Simulation summary

PBE predicts that the neutral lithium interstitial (Li_i) in Ge2HfO8Zr [I-4, #82] (24-atom supercell) has a calculated largest spacing between adjacent energy levels near the Fermi level of 3.888 eV and a calculated ε(lowest unoccupied) − ε(highest occupied) of 0.000 eV. HSE06 gives Al2AsSb(11-20) [R3m, #160] (slab thickness = 10.5 Å) an ionization energy of 5.39 eV. PBE predicts that C2SiTa(11-20) [P6_3mc, #186] (slab thickness = 6.4 Å) has an E_surf of 1.78 J/m². PBE predicts that titanium nitride [P6_3/mmc, #194] has an electronic DOS in a window of about ±0.2 eV centered on the Fermi energy of 0.373 states/eV per atom and an avg. Fermi velocity vF of 4.749 10⁵ m/s. PET-OMat-S+D3(BJ) (machine-learned potential) predicts that Cd4S2SeTe [Cm, #8] has a volume per atom of 28.3 Å^3/atom. PBE gives the (100) surface of YZnAsO [P4/nmm] (5.9 Å film) an average distance from each atom to its closest neighbor of 2.313 angstrom, a height difference between the highest and lowest nuclei in the film of 4.486 angstrom and a minimum distance between any two atoms of 2.130 angstrom. PBEsol gives a sheet of SSeTa4 [P4mm, #99] (2-layer stack) an electronic DOS in a window of about ±0.2 eV centered on the Fermi energy of 0.567 states/eV per atom. PBEsol gives a (11-20) slab of titanium niobium aluminum carbide (TiNbAlC) [P-3m1, #164] (slab thickness = 6.1 Å) an electronic DOS in a window of about ±0.2 eV centered on the Fermi energy of 0.719 states/eV per atom.